First-principles data

At the r²SCAN level, a (110) slab of KF (~11 Å thick, outermost K replaced by Ag) shows an electron affinity of 4.02 eV. At the HSE06 level, the (110) facet of zincblende CdS (F-43m, cubic) (film thickness 18.7 Å) shows an electron affinity of 4.27 eV. Experiment gives CdS (P63mc) an electron affinity of 4.5 eV (approximate value).